Formula; Space group; System; Functional; Result
yttrium magnesium hydride Y4Mg4H; P4/mmm; -; r²SCAN; atomic volume 24.3 Å³/atom
Sr2Mg(BO3)2; C2/m; -; r²SCAN; formation energy from the elements -3.04 eV/atom
Na3WO4Cl; P21; -; r²SCAN; magnetic moment 0.00 μ_B/atom
potassium lithium niobium oxide KLi3Nb4O8; P-3m1; -; r²SCAN; magnetic moment 0.00 μ_B/atom
CuHgCl3; C2/c; -; r2SCAN+rVV10; atomic volume 22.9 Å³/atom
BaRu2Al9 intermetallic; P6/mmm; -; r²SCAN; atomic volume 19.3 Å³/atom
SnS (dopant: Na, doping density: 10^19.6/cm³, growth: 500 °C at anion share 0.8); -; -; HSE (33% exact exchange) defect energies in mass action; "log10 of the hole concentration in cm⁻³ 19.60; log₁₀(compensating charge density/cm⁻³) 15.73; solute supersaturation Δμ -0.0759 eV"
Σ5(210) tungsten bicrystal with two carbon atoms at the interface; -; -; PBE; "EGB -1.46 J/m^2; grain-boundary embrittlement energy E_emb -0.022 eV per solute; dilation perpendicular to the boundary plane 0.543 Å"
Na3Ca2TaO6; Fddd; (103) surface; r2SCAN+rVV10; γ_surf 0.94 J/m^2
ruthenium phosphide Ru3P2; P-3m1; -; r²SCAN; atomic volume 13.8 Å³/atom
Tl2O2(CO3); Cmcm; -; r2SCAN+rVV10; "density ρ 8.59 g/cm^3; energy relative to competing phases 29 meV/atom; cohesive energy of the solid 4.35 eV/atom"
terbium gold germanide TbAuGe; P63mc; -; r²SCAN; atomic volume 20.9 Å³/atom